First-principles data

| Formula | Space group | System | Theory | Density of states within about 0.4 eV of the Fermi energy [states/eV per atom] |
|---|---|---|---|---|
| In₇N₃P₃As | No. 8 | Si at the In position (Si_In) (site 1 of 7), 14.3% Si | PBEsol | 0.175 |